{"formula": "CH3 adsorbed on C54-TiSi2(111) with Si termination", "xc": "r²SCAN+rVV10//rev-vdW-DF2", "remark": "the same calculation in rev-vdW-DF2 missed its lab check", "adsorption energy E_ads (negative = bound) [eV]": -2.09, "formation energy ΔEf with respect to gaseous CH4 and H2 [eV]": 0.26}
{"formula": "clean TiN(100) surface", "case": "reaction [C2H5O]* + Hf(NMe2)4 → NMe2* + [C2H5O]Hf(NMe2)3 (Hf(NMe2)4 = tetrakis(dimethylamido)hafnium) at a full inhibitor layer of ethanol (bound by EtOH → C2H5O* + ½ H2; 6.7 per nm²), less one molecule per cell,, 1.78 nm² of surface per supercell", "xc": "r²SCAN+rVV10", "QTAIM charge of the reacting Ti atom at the transition state [e]": 1.99, "QTAIM charge of the reacting O atom at the transition state [e]": -1.22, "QTAIM charge of the reacting Hf atom at the transition state [e]": 2.47, "QTAIM charge of the reacting N atom at the transition state [e]": -1.18}